Computed values

formula & space group & lab value & theory & remark & formation enthalpy [eV/atom] \\
\hline
GeIrTa & P-62m, #189 & - & optPBE-vdW & - & -0.31 \\
AlCu2GaO4 & P-6m2, #187 & - & r2SCAN+D4 & - & -1.92 \\
Al3As2SbSe3Zn3 & Cm, #8 & - & r2SCAN+D3(BJ)-ATM & - & -0.65 \\
Pt3SSe2Te3 & P3m1, #156 & - & LDA & doubtful: it includes the strain energy of another functional's geometry & -0.33 \\
ordered Pt5Sn0.5Ge0.5 & P-1, #2 & - & HSE06 & - & -0.27 \\
K2PtCl6-type rubidium hexachlorotitanate & - & formation enthalpy -2.035 eV/atom & PBEsol & - & -1.88 \\
CGe3Si6Sn2 & Fmm2, #42 & - & MACE-MPA-0 (machine-learned potential) & - & 0.27 \\
Ca6HfS3Se5 & Fmm2, #42 & - & PBEsol & - & -1.96 \\
Al4Pb & I4/m, #87 & - & PBEsol+D3(BJ) & - & 0.24 \\
Ag3Ga2Sr & P6/mmm, #191 & - & optB86b-vdW & - & -0.25 \\
Mo2TaVW4 & P-4m2, #115 & - & r2SCAN+D3(BJ) & - & -0.10 \\
O8Ta2W & Cm, #8 & - & PBEsol & - & -2.63 \\
strontium disulfide (SrS2) & Immm, #71 & - & SevenNet-l3i5 (machine-learned potential) & - & -1.39 \\
BaC4N4PbS4 & C2, #5 & - & PBEsol & - & -0.17 \\
Bi2PY3 & P-3m1, #164 & - & PBEsol & - & -1.17 \\
CaCdSi & P4/nmm, #129 & - & r2SCAN+D3(BJ) & - & -0.38 \\
CaSiAs2 & I-42d & - & PBEsol & - & -0.57 \\
AsBi3S3Te3 & Pm, #6 & - & HSE06+D3(BJ) & - & -0.26 \\
Ag4Ga4ScZr3 & C2/m, #12 & - & PET-OMat-S (machine-learned potential) & - & -0.35 \\
MgTi3N & Pm-3m & - & mBEEF & - & -0.74 \\
Al4InP4Sb & Cm, #8 & - & HSE06 & - & -0.54 \\
monoclinic aluminum niobate & - & - & r2SCAN & - & -3.16 \\
K2PbBr4 & C2/m & - & PBEsol & - & -1.50 \\
RuTiV2 & F-43m, #216 & - & LAK & - & -0.31 \\